Calculated properties

compound  symmetry  case  theory  remark  result
CsYbCoS3  Cmcm  neutral vacancy on the sulfur sublattice (next to 2 Co), 36 atoms per supercell  GGA-PBEsol  4f moments left out  N(E) within ~0.4 eV of EF 0.632 states/eV per atom; spin polarization around the Fermi energy -10.73 %; total spin magnetic moment of the cell 8.656 Bohr magnetons; max. atomic spin moment ms 1.754 Bohr magnetons
ordered Cd0.2Hg0.8Se0.6Te0.4 (100)  Imm2  film 6.7 angstroms in thickness  GGA-PBEsol  -  valence band maximum below the vacuum level 5.1 eV